Formula & Space group & System & Functional & Remark & Result \\
\hline
ZrSiTe & P4/nmm & r2SCAN structure & r²SCAN + spin-orbit coupling + Boltzmann transport with a constant mean free path & the same calculation in r2SCAN missed its lab check; without dispersion, so weakly bound layers or chains may lie too far apart; so anisotropic that a polycrystal's value can lie far from the mean & apparent carrier concentration from the magnitude of the mean Hall coefficient at 295 K 0.668 ×10²² cm⁻³; μ$_H$/λ at 295 K (mean free path λ in nm) 3.16 cm2/V·s \\
gas-phase ion-pair dissociation e⁻ + IrO$_2$Br$_2$ → IrOBr$_2$⁺ + O⁻ + e⁻ & - & - & B2GP-PLYP-D3(BJ)//ωB97X-D3(BJ) & not checked against measurements; spin-contaminated & 0 K thermochemical limit for the reaction 10.84 eV \\
CoCl(ads) + H(ads) → Co(ads) + HCl(ads) on Si-terminated CoSi$_2$(111) & - & - & harmonic transition-state theory on optB88-vdW//rev-vdW-DF2 & the same calculation in rev-vdW-DF2 missed its lab check on barriers & log10 of the site-normalized forward rate constant in s⁻¹ at unit coverages, 200 °C 0.4; log10 of the site-normalized forward rate constant in s⁻¹ at unit coverages, 300 °C 2.8; log10 of the site-normalized forward rate constant in s⁻¹ at unit coverages, 400 °C 4.4; log10 of the backward rate constant in site⁻¹ s⁻¹ at 300 °C and unit coverages 10.4 \\
TiN(100) slab, initially bare, with Br surface coverage of 1.4 atoms per square nanometre & - & removal of one surface atom as TiBr(g), 0.71 nm^2 surface supercell & rev-vdW-DF2//r²SCAN+rVV10 & not checked against measurements; an upper bound & removal energy at the easiest site found, with any ligands taken from the surface 8.24 eV \\
β-gallium(III) oxide & C2/m, No. 12 & vacancy-Ti pair (V$_\text{Ga}$–Ti$_\text{Ga}$), charge 0, spin 1, on the Ga site with 4 O at a mean 1.84 Å and the Ga site with 4 O at a mean 1.84 Å, about C2h symmetry, nucleus: Ga with 4 O at 1.83 to 1.88 Å, 3.25 Å from the atom with the most spin, mean of 4 alike & HSE06 & - & ⁶⁹Ga quadrupole coupling constant 14.9 MHz; nuclear quadrupole coupling asymmetry η 0.52; N↑ − N↓ in the atom's Voronoi cell -0.001 electrons \\
non-crystalline InGaZnO$_4$ & - & O atom (bonded to 3 In and 1 Ga; 2.62 Å from the defect) at an O vacancy (charge 0; the missing O was bonded to 2 In and 1 Zn; nearest metals Zn at 1.7 Å, In at 1.8 Å, In at 2.2 Å, Zn at 2.7 Å and Zn at 3.1 Å) & r²SCAN & such values missed their lab check; a learned potential made the glass & electric quadrupole coupling constant C_Q of the O-17 nucleus -1.52 MHz; asymmetry parameter of the nuclear quadrupole interaction 0.62 \\
gaseous RhF3⁻ & - & doublet, anion of: rhodium trifluoride & ωB97X-D3(BJ) & a ground state's spin is unsure & mode 1 harmonic frequency (6 modes sorted low to high) 105 1/cm; mode 2 harmonic frequency (6 modes sorted low to high) 157 1/cm; mode 3 harmonic frequency (6 modes sorted low to high) 215 1/cm; mode 4 harmonic frequency (6 modes sorted low to high) 498 1/cm; mode 5 harmonic frequency (6 modes sorted low to high) 549 1/cm; mode 6 harmonic frequency (6 modes sorted low to high) 555 1/cm \\
HI adsorbed on (10$\bar{1}$1)-oriented ε-TaN terminated by nitrogen atoms & - & - & rev-vdW-DF2 & some starts fell apart, so it may be short-lived & adsorption-induced change in zero-point energy 0.02 eV; q$_{ads}$ (Bader) -0.18 e; work-function difference between the surface with and without the adsorbate, one adsorbate per 1.12 nm² -0.26 eV; highest harmonic wavenumber of the adsorbate 1461 1/cm \\
rutile GeO2 & P42/mnm & As on Ge's site next to interstitial H, charge 0, atom: O with 1 H at 0.98 Å, 2 Ge at 1.92 Å, 1 As at 2.31 Å and 1 O at 2.44 Å, 1.0 Å from the defect & PBEsol ΔSCF on r²SCAN geometries & such values missed their lab check & change in oxygen 1s binding energy from its perfect-crystal value 1.03 eV \\
Σ33 (225)[1-10] symmetric tilt grain boundary in CsCl-type RuAl & - & - & LAK + Landauer transport & the same calculation in r2SCAN missed its lab check on pure metals' clean boundaries; a lower structure may exist & ASR (area-specific resistance) 2.10 fΩ m²; mean electron reflectance 73.8 %; Landauer G/A 0.3510 ×10¹⁵ S/m² \\
amorphous organosilicate dielectric (SiCOH) with a CH$_2$ bridge fraction of 0.25 (model composition Si$_{32}$C$_{16}$O$_{48}$H$_{32}$) & - & reaction Si-O + HF → Si-F + H-O of one molecule with one Si-O bond, scission of a representative 1.63 Å bond, with 4 O around the attacked silicon and 2 Si subtending 144° at the leaving oxygen & r²SCAN+rVV10 & this method missed its lab check on reaction energies; the glass is a bond-switching model & reaction free energy (25 °C, 1 bar of each gas) 1.02 eV; reaction free energy (400 °C, 1 bar of each gas) 1.59 eV; reaction free energy (900 °C, 1 bar of each gas) 2.32 eV \\
gaseous GeH3(SiH3) & - & name: (silyl)germane & binary-encounter-Bethe (BEB) theory on Hartree-Fock orbitals with an ωB97M-V threshold & not checked against measurements & total electron-impact ionization cross section Q$_{ion}$(12 eV) 0.280 Å²; total electron-impact ionization cross section Q$_{ion}$(15 eV) 1.58 Å²; total electron-impact ionization cross section Q$_{ion}$(20 eV) 4.01 Å²; total electron-impact ionization cross section Q$_{ion}$(30 eV) 7.17 Å²; total electron-impact ionization cross section Q$_{ion}$(50 eV) 9.01 Å²; total electron-impact ionization cross section Q$_{ion}$(70 eV) 9.00 Å² \\